First-principles data

compound	case	theory	remark	isotropic ⁶⁹Ga hyperfine coupling [MHz]	principal ⁶⁹Ga hyperfine value (smallest in size) [MHz]	principal ⁶⁹Ga hyperfine value (middle in size) [MHz]	principal ⁶⁹Ga hyperfine value (largest in size) [MHz]
low-density amorphous InGaZnO₄ (4.75 g/cm³)	Ga atom (neighbours O at 1.83, 1.84, 1.89 and 1.92 Å; nearest metal In at 3.09 Å; 4.25 Å from the defect) at an O vacancy with one H 4.1 Å away (charge 0; as H on metal; the missing O was bonded to 1 In and 2 Ga; the metals nearest to the vacant site are In at 1.7 Å, Ga at 2.3 Å, Zn at 2.3 Å, Zn at 3.8 Å and Ga at 3.8 Å)	r2SCAN	not checked against measurements; a learned potential made the glass; this method's Ga and In couplings were 30 to 70% too small in two measured radicals; the isotropic part lacks core polarization; this form is never the stable one in HSE06	48.4	45.5	45.8	53.8